Calculated properties

* the gas-phase protolysis Ta(NH2)3Br2 + NH3 → Ta(NH2)4Br + HBr: ωB97M-V on a saddle from the learned potential OrbMol-v2 (remark: not checked against measurements; DFT didn't confirm this saddle) transition-state electronic energy relative to the separated reactants (singlet path) 45.5 kJ/mol